Computed values

transition-state theory on r²SCAN+rVV10 with RPBE's prefactor run on single Hf adatom at a close-packed step of fcc Co(100) (remark: this method missed its lab check on barriers; the adatom is metastable, as it's lower once it enters or rearranges the surface; the prefactor is assumed, and may be tenfold off) finished: per-path rate constant for interlayer exchange down the step at 25 °C = 1400 s⁻¹, per-path rate constant for interlayer exchange down the step at 100 °C = 90000 s⁻¹, per-path rate constant for interlayer exchange down the step at 250 °C = 1e+07 s⁻¹, per-path rate constant for interlayer exchange down the step at 400 °C = 1.4e+08 s⁻¹
transition-state theory on PBEsol with r²SCAN+rVV10's prefactor run on lone W adatom on stepped Re(0001) at the B step (triangular microfacet) (remark: the same calculation in r2SCAN+rVV10 missed its lab check on barriers; the prefactor is assumed, and may be tenfold off) finished: per-path rate constant for interlayer exchange down the step at 25 °C = 0.0076 s⁻¹, per-path rate constant for interlayer exchange down the step at 100 °C = 6.1 s⁻¹, per-path rate constant for interlayer exchange down the step at 250 °C = 12000 s⁻¹, per-path rate constant for interlayer exchange down the step at 400 °C = 850000 s⁻¹
transition-state theory on RPBE with r²SCAN+rVV10's prefactor run on single Pt adatom at a close-packed step of Al(100) (remark: the same calculation in r2SCAN+rVV10 missed its lab check on barriers; the prefactor is assumed, and may be tenfold off) finished: per-path rate constant for interlayer exchange down the step at 25 °C = 530000 s⁻¹, per-path rate constant for interlayer exchange down the step at 100 °C = 1.2e+07 s⁻¹, per-path rate constant for interlayer exchange down the step at 250 °C = 4.4e+08 s⁻¹, per-path rate constant for interlayer exchange down the step at 400 °C = 3.2e+09 s⁻¹
transition-state theory on PBEsol with r²SCAN+rVV10's prefactor run on lone Cr adatom at a square-microfaceted A step on Ag(111) (remark: the same calculation in r2SCAN+rVV10 missed its lab check on barriers; the prefactor is assumed, and may be tenfold off) finished: per-path rate constant for interlayer exchange down the step at 25 °C = 3.8e+06 s⁻¹, per-path rate constant for interlayer exchange down the step at 100 °C = 5.1e+07 s⁻¹, per-path rate constant for interlayer exchange down the step at 250 °C = 9.9e+08 s⁻¹, per-path rate constant for interlayer exchange down the step at 400 °C = 5.1e+09 s⁻¹
transition-state theory on RPBE with PBEsol's prefactor run on lone Cr adatom at a square-microfaceted A step on Pt(111) (remark: the same calculation in r2SCAN+rVV10 missed its lab check on barriers; the prefactor is assumed, and may be tenfold off) finished: per-path rate constant for interlayer exchange down the step at 25 °C = 8.1e+08 s⁻¹, per-path rate constant for interlayer exchange down the step at 100 °C = 4.1e+09 s⁻¹, per-path rate constant for interlayer exchange down the step at 250 °C = 2.6e+10 s⁻¹, per-path rate constant for interlayer exchange down the step at 400 °C = 7.3e+10 s⁻¹
transition-state theory on r²SCAN+rVV10 with PBEsol's prefactor run on single Mo adatom at a close-packed step of Ta(110) (remark: this method missed its lab check on barriers; the program warned about an electronic state; the slab's magnetism may be an artefact; the prefactor is assumed, and may be tenfold off) finished: per-path rate constant for interlayer exchange down the step at 25 °C = 5.1e+06 s⁻¹, per-path rate constant for interlayer exchange down the step at 100 °C = 7e+07 s⁻¹, per-path rate constant for interlayer exchange down the step at 250 °C = 1.4e+09 s⁻¹, per-path rate constant for interlayer exchange down the step at 400 °C = 7.2e+09 s⁻¹
transition-state theory on r²SCAN+rVV10 run on lone Nb adatom on stepped Cu(111) at the B step (triangular microfacet) (remark: this method missed its lab check on barriers; the adatom is metastable, as it's lower once it enters or rearranges the surface; functionals disagree on its spin; the prefactor is assumed, and may be tenfold off; only a scale, as the barrier is under 3 kT) finished: per-path rate constant for interlayer exchange down the step at 25 °C = 4.6e+11 s⁻¹, per-path rate constant for interlayer exchange down the step at 100 °C = 5.7e+11 s⁻¹, per-path rate constant for interlayer exchange down the step at 250 °C = 7.2e+11 s⁻¹, per-path rate constant for interlayer exchange down the step at 400 °C = 8.3e+11 s⁻¹
transition-state theory on RPBE with r²SCAN+rVV10's prefactor run on Zn/Zn(0001), single adatom at an A-type step (remark: the same calculation in r2SCAN+rVV10 missed its lab check on barriers; the prefactor is assumed, and may be tenfold off) finished: per-path rate constant for interlayer exchange down the step at 25 °C = 1.1e+09 s⁻¹, per-path rate constant for interlayer exchange down the step at 100 °C = 4.1e+09 s⁻¹, per-path rate constant for interlayer exchange down the step at 250 °C = 1.8e+10 s⁻¹
transition-state theory on PBEsol run on lone Co adatom on stepped Ti(0001) at the B step (triangular microfacet) (remark: the same calculation in r2SCAN+rVV10 missed its lab check on barriers; the program warned about an electronic state; the prefactor is assumed, and may be tenfold off) finished: per-path rate constant for interlayer exchange down the step at 25 °C = 2.4e+08 s⁻¹, per-path rate constant for interlayer exchange down the step at 100 °C = 1.6e+09 s⁻¹, per-path rate constant for interlayer exchange down the step at 250 °C = 1.4e+10 s⁻¹, per-path rate constant for interlayer exchange down the step at 400 °C = 4.7e+10 s⁻¹
transition-state theory on PBEsol run on lone Pd adatom at a square-microfaceted A step on Ru(0001) (remark: the same calculation in r2SCAN+rVV10 missed its lab check on barriers; the prefactor is assumed, and may be tenfold off) finished: per-path rate constant for interlayer exchange down the step at 25 °C = 5.6e-06 s⁻¹, per-path rate constant for interlayer exchange down the step at 100 °C = 0.019 s⁻¹, per-path rate constant for interlayer exchange down the step at 250 °C = 200 s⁻¹, per-path rate constant for interlayer exchange down the step at 400 °C = 34000 s⁻¹
transition-state theory on r²SCAN+rVV10 with PBEsol's prefactor run on a single Ti adatom at an A step (with a square microfacet) of Hf(0001) (remark: this method missed its lab check on barriers; the slab's magnetism may be an artefact; the prefactor is assumed, and may be tenfold off) finished: per-path rate constant for interlayer exchange down the step at 25 °C = 0.023 s⁻¹, per-path rate constant for interlayer exchange down the step at 100 °C = 14 s⁻¹, per-path rate constant for interlayer exchange down the step at 250 °C = 22000 s⁻¹, per-path rate constant for interlayer exchange down the step at 400 °C = 1.3e+06 s⁻¹
transition-state theory on PBEsol with r²SCAN+rVV10's prefactor run on lone Mo adatom at a square-microfaceted A step on Os(0001) (remark: the same calculation in r2SCAN+rVV10 missed its lab check on barriers; the prefactor is assumed, and may be tenfold off) finished: per-path rate constant for interlayer exchange down the step at 25 °C = 7.8e-06 s⁻¹, per-path rate constant for interlayer exchange down the step at 100 °C = 0.027 s⁻¹, per-path rate constant for interlayer exchange down the step at 250 °C = 290 s⁻¹, per-path rate constant for interlayer exchange down the step at 400 °C = 50000 s⁻¹
transition-state theory on PBEsol with r²SCAN+rVV10's prefactor run on lone Au adatom on stepped Mg(0001) at the B step (triangular microfacet) (remark: the same calculation in r2SCAN+rVV10 missed its lab check on barriers; the adatom is metastable, as it's lower once it enters or rearranges the surface; the prefactor is assumed, and may be tenfold off; only a scale, as the barrier is under 3 kT) finished: per-path rate constant for interlayer exchange down the step at 25 °C = 1.1e+12 s⁻¹, per-path rate constant for interlayer exchange down the step at 100 °C = 1.2e+12 s⁻¹, per-path rate constant for interlayer exchange down the step at 250 °C = 1.3e+12 s⁻¹, per-path rate constant for interlayer exchange down the step at 400 °C = 1.3e+12 s⁻¹